crystal & case & theory & remark & result \\
\hline
Al-site Ge at the [1$\bar{1}$0] symmetric tilt Σ3 (111) grain boundary in CsCl-type RhAl & solute coverage of one atom per 0.61 nm² & RPBE & not checked against measurements & segregation energy from a substitutional site in bulk RhAl (negative if bound) (most stable site) -0.75 eV \\
Mo substituting for Rh at the coincidence interface of RhAl(110) with O-terminated α-quartz SiO2(0001) & substituting for Rh 0.8 Å from the interface plane, one solute atom per 1.25 nm², matched at 10:6 surface cells, rotated by 0°, SiO2 strained by 0.9% and -1.1% & r2SCAN meta-GGA & not checked against measurements; an idealized interface, with no sites tried inside the SiO2; the partner has distorted & segregation energy from a substitutional site in bulk RhAl (negative if bound) -0.62 eV \\